Simulation summary

Calculations on a surface Al atom (bonded to 3 O, and to Cl of the adsorbate; 0.2 Å below the adsorbate-free surface's top heavy atom) beside intact adsorbed AlCl3 on bare amorphous Al2O3 (coverage 0.90 per nm²) with PBEsol ΔSCF on r2SCAN+rVV10 geometries (remark: its lab check passed, but had no case like this; one small patch, and a learned potential made the glass; partly dissociated, with a bond stretched by over 18%; its calibration, in a metal, may not carry over; a bond of the surface opens) yield a BE(Al 2p3/2) relative to E_vac of the surface prior to adsorption (single-line experimental calibration) of 80.24 eV.

Calculations on an O atom (neighbours Zn at 1.94 Å (which has 5 O), Zn at 2.01 Å (4 O), In at 2.21 Å (6 O), In at 2.21 Å (5 O); 3.73 Å from the defect) at an O vacancy (charge 0; the missing O was bonded to 1 Ga and 3 Zn; nearest metals Ga at 1.6 Å, Zn at 1.7 Å, Zn at 1.9 Å, Zn at 2.4 Å and Zn at 3.4 Å) in amorphous In-Ga-Zn-O (In:Ga:Zn = 2:1:3) (1 eV broadening, energies calibrated against the measured ZnO peak) with r2SCAN with half a core hole (remark: not checked against measurements; a learned potential made the glass) yield an O K-edge absorption cross section at the 1st of 3 peaks of 0.92 Mb, a σ_peak (O K-edge, 2nd of 3 peaks) of 1.23 Mb and an O K-edge XANES peak cross-section (peak 3 of 3) of 0.45 Mb.